Simulation summary

DyRb3F6 (Fm-3m) by r²SCAN -> ρ$_{calc}$ 4.04 g/cc, energy relative to competing phases 57 meV atom⁻¹
SrV2F6 (C2/m) by r²SCAN -> ρ$_{calc}$ 3.66 g/cc, energy relative to competing phases 58 meV atom⁻¹, E$_{coh}$ per atom 5.21 eV per atom
SrFeO$_{3}$ (strontium ferrate(IV)) (No. 166) by r²SCAN -> ρ$_{calc}$ 5.52 g/cc, energy relative to competing phases 24 meV atom⁻¹, E$_{coh}$ per atom 5.25 eV per atom, DOS at E$_{F}$ 0.20 per eV per atom [expt.: SrFeO3 (perovskite, Pm-3m): density 5.488 g/cm³ (from unit-cell volume)]
Ti$_{4}$CdZn (No. 123) by GGA-PBE -> ρ$_{calc}$ 5.89 g/cc, energy relative to competing phases 4 meV atom⁻¹, E$_{coh}$ per atom 3.94 eV per atom, DOS at E$_{F}$ 1.02 per eV per atom
Mn$_{3}$Fe$_{2}$B$_{2}$ (No. 38) by r²SCAN -> ρ$_{calc}$ 6.96 g/cc, energy relative to competing phases 72 meV atom⁻¹, E$_{coh}$ per atom 4.68 eV per atom, DOS at E$_{F}$ 0.48 per eV per atom
ZrPtPb (F-43m) by r²SCAN -> ρ$_{calc}$ 12.13 g/cc, energy relative to competing phases -75 meV atom⁻¹, E$_{coh}$ per atom 5.60 eV per atom
GdScS$_{3}$ (No. 62) by GGA-PBE -> ρ$_{calc}$ 4.57 g/cc, energy relative to competing phases 2 meV atom⁻¹, E$_{coh}$ per atom 5.42 eV per atom
LuNpSe$_{4}$ (No. 51) by r2SCAN+rVV10 -> ρ$_{calc}$ 8.42 g/cc, energy relative to competing phases 46 meV atom⁻¹, E$_{coh}$ per atom 5.05 eV per atom, DOS at E$_{F}$ 0.31 per eV per atom